{"compound": "Zr3Rh2Ir", "space_group": "Cmmm", "method": "r2SCAN meta-GGA", "crystal density [g/cm^3]": 10.5}
{"compound": "C₁₀H₁₂S₃", "space_group": "C2/m", "method": "r²SCAN+rVV10", "crystal density [g/cm^3]": 1.51}
{"compound": "ordered Ba₀.₂Sr₀.₈", "space_group": "R3̄m", "method": "r2SCAN meta-GGA", "crystal density [g/cm^3]": 2.74}
{"compound": "La2Rh4GaAs3", "space_group": "P-4m2", "method": "r2SCAN meta-GGA", "crystal density [g/cm^3]": 8.82}
{"compound": "AlGaPt₂La", "space_group": "P4/nmm", "method": "r2SCAN meta-GGA", "remark": "elastically unstable", "crystal density [g/cm^3]": 10.7}
{"compound": "MgSr₇", "space_group": "Fm3̄m", "method": "r2SCAN meta-GGA", "crystal density [g/cm^3]": 2.55}
{"compound": "Cr3MnGa2", "space_group": "P4mm", "method": "r2SCAN meta-GGA", "remark": "elastically unstable", "crystal density [g/cm^3]": 6.96}
{"compound": "Pu₂NpK₂S₆", "space_group": "C2/m", "method": "r²SCAN+rVV10", "crystal density [g/cm^3]": 5.23}
{"compound": "Ga₃Rh₂La", "space_group": "Cmcm", "method": "r2SCAN meta-GGA", "crystal density [g/cm^3]": 8.42}
{"compound": "RuFeHfSc", "space_group": "P4mm", "method": "r2SCAN meta-GGA", "crystal density [g/cm^3]": 9.61}
{"compound": "Ba2BiRuO6", "space_group": "Fm-3m", "method": "r2SCAN meta-GGA", "crystal density [g/cm^3]": 7.40}
{"compound": "Ga₆Yb", "space_group": "P4/nbm", "method": "r2SCAN meta-GGA", "crystal density [g/cm^3]": 7.28}
{"compound": "cubic double perovskite FeCoLa₂O₆", "method": "r²SCAN+U", "crystal density [g/cm^3]": 7.12}
{"compound": "Ba4MnPu3O12", "space_group": "Fmm2", "method": "r2SCAN meta-GGA", "crystal density [g/cm^3]": 7.99}
{"compound": "Cu₂Bi₃Sb₃O₁₄", "space_group": "R3̄m", "method": "r2SCAN meta-GGA", "crystal density [g/cm^3]": 7.99}
{"compound": "Cr₂CaO₇", "space_group": "P2₁", "method": "r2SCAN meta-GGA", "crystal density [g/cm^3]": 2.49}